| compound | case | theory | remark | result |
|---|---|---|---|---|
| a-GaZnO (Ga:Zn = 1:2) | O atom (bonded to 1 Ga and 2 Zn; 3.36 Å from the defect) at an O vacancy (charge +2; the missing O was bonded to 3 Zn; nearest metals Zn at 2.1 Å, Zn at 2.7 Å, Zn at 2.7 Å, Ga at 3.2 Å and Zn at 3.3 Å) | HSE06 on r2SCAN geometries | such values missed their lab check; a learned potential made the glass; includes a lasting rearrangement of the glass | ¹⁷O NMR quadrupolar coupling parameter C_Q 6.37 MHz |
| amorphous In-Ga-Zn-O (In:Ga:Zn = 1:4:1) | O atom (bonded to 2 In and 1 Ga; 3.26 Å from the defect) at interstitial H (charge -1; as a hydroxyl; nearest metals Ga at 2.4 Å, Zn at 2.4 Å, Ga at 2.5 Å, Ga at 2.5 Å and In at 2.8 Å) | LAK on r2SCAN geometries | such values missed their lab check; a learned potential made the glass; metals trap two of the electrons, and in HSE06 such forms are almost never as stable as charge +1 | ¹⁷O NMR quadrupolar coupling parameter C_Q 4.38 MHz |
| a-InGaO (In:Ga = 1:5) | O atom (bonded to 1 In and 2 Ga; 3.67 Å from the defect) at an O vacancy holding one H (charge +1; as H on metal; the missing O was bonded to 3 Ga; nearest metals Ga at 2.0 Å, Ga at 2.1 Å, Ga at 2.2 Å, In at 3.5 Å and In at 3.7 Å) | LAK on r2SCAN geometries | such values missed their lab check; a learned potential made the glass | ¹⁷O NMR quadrupolar coupling parameter C_Q 4.99 MHz |
| amorphous In-Ga-Zn-O (In:Ga:Zn = 5:1:3) | O atom (bonded to 3 In and 1 Zn; 2.47 Å from the defect) at an O vacancy holding one H (charge +1; as H on metal; the missing O was bonded to 3 In and 1 Zn; nearest metals Zn at 1.9 Å, In at 2.1 Å, In at 2.2 Å, In at 2.8 Å and Zn at 3.0 Å) | r2SCAN | such values missed their lab check; a learned potential made the glass | ¹⁷O NMR quadrupolar coupling parameter C_Q 4.22 MHz; electric-field-gradient (EFG) asymmetry η 0.09 |
| a-InZnO (In:Zn = 2:1) | O atom (bonded to 3 In; 2.73 Å from the defect) at an O vacancy with one H 2.5 Å away (charge -1; as H on metal; the missing O was bonded to 4 In; the metals nearest to the vacant site are In at 1.6 Å, In at 1.9 Å, In at 2.4 Å, In at 2.6 Å and Zn at 3.6 Å) | r2SCAN | such values missed their lab check; a learned potential made the glass; it may ionize in a larger cell; metals trap two of the electrons, and in HSE06 such forms are almost never as stable as charge +1 | ¹⁷O NMR quadrupolar coupling parameter C_Q 3.77 MHz; electric-field-gradient (EFG) asymmetry η 0.66 |
| a-InGaZnO4 (cooling rate 270 K/ps) | O atom (bonded to 1 In, 1 Ga and 2 Zn; 2.89 Å from the defect) at an O vacancy (charge +2; the missing O was bonded to 1 In, 1 Ga and 1 Zn; nearest metals Zn at 1.9 Å, In at 2.2 Å, Zn at 2.5 Å, Ga at 3.1 Å and Zn at 3.4 Å) | HSE06 on r2SCAN geometries | such values missed their lab check; a learned potential made the glass; includes a lasting rearrangement of the glass | ¹⁷O NMR quadrupolar coupling parameter C_Q 3.16 MHz |
| a-InGaO (In:Ga = 1:2) | O atom (bonded to 2 In and 2 Ga; to 1 In and 2 Ga without the defect; 3.46 Å from the defect) at interstitial H (charge -1; as a hydroxyl; nearest metals Ga at 2.4 Å, Ga at 2.4 Å, Ga at 2.5 Å, In at 2.6 Å and Ga at 3.1 Å) | HSE06 on r2SCAN geometries | such values missed their lab check; a learned potential made the glass; metals trap two of the electrons, and in HSE06 such forms are almost never as stable as charge +1; includes a lasting rearrangement of the glass | ¹⁷O NMR quadrupolar coupling parameter C_Q 3.22 MHz |
| a-GaZnO (Ga:Zn = 1:1) | O atom (bonded to 1 Ga and 3 Zn; 3.87 Å from the defect) at an O vacancy holding one H (charge +1; as H on metal; the missing O was bonded to 2 Ga and 1 Zn; nearest metals Ga at 1.5 Å, Ga at 2.1 Å, Zn at 2.3 Å, Ga at 3.3 Å and Ga at 3.4 Å) | LAK on r2SCAN geometries | such values missed their lab check; a learned potential made the glass; the sign means little, as η is near 1 | ¹⁷O NMR quadrupolar coupling parameter C_Q -2.61 MHz |
| a-InZnO (In:Zn = 1:3) | O atom (bonded to 2 In and 2 Zn; 2.38 Å from the defect) at interstitial H (charge -1; as H on metal; nearest metals Zn at 1.7 Å, Zn at 1.8 Å, Zn at 2.4 Å, Zn at 3.0 Å and Zn at 3.3 Å) | r2SCAN | such values missed their lab check; a learned potential made the glass; it may ionize in a larger cell; usually not the lowest form at this charge | ¹⁷O NMR quadrupolar coupling parameter C_Q 3.17 MHz; electric-field-gradient (EFG) asymmetry η 0.09 |
| a-InGaO (In:Ga = 2:1) | O atom (bonded to 2 In and 1 Ga; 2.48 Å from the defect) at an O vacancy holding two H (charge +2; as one H on metal and a hydroxyl; the missing O was bonded to 4 In; nearest metals In at 2.1 Å, In at 2.2 Å, In at 2.5 Å, In at 2.6 Å and Ga at 3.6 Å) | HSE06 on r2SCAN geometries | such values missed their lab check; a learned potential made the glass | ¹⁷O NMR quadrupolar coupling parameter C_Q 4.77 MHz |
| a-GaZnO (Ga:Zn = 5:1) | O atom (bonded to 2 Ga and 1 Zn at 1.85 to 1.94 Å), pristine, quenched model 5 | LAK on r2SCAN geometries | such values missed their lab check; a learned potential made the glass | ¹⁷O NMR quadrupolar coupling parameter C_Q 6.34 MHz |
| amorphous-phase Ga2O3 | O atom (bonded to 3 Ga; 2.45 Å from the defect) (the higher in coupling of 2 such) at an O vacancy holding one H (charge -1; as H on metal; the missing O was bonded to 3 Ga; nearest metals Ga at 1.7 Å, Ga at 1.9 Å, Ga at 2.1 Å, Ga at 3.1 Å and Ga at 3.3 Å) | r2SCAN | such values missed their lab check; a learned potential made the glass; metals trap two of the electrons; includes a lasting rearrangement of the glass | ¹⁷O NMR quadrupolar coupling parameter C_Q 5.54 MHz; electric-field-gradient (EFG) asymmetry η 0.43 |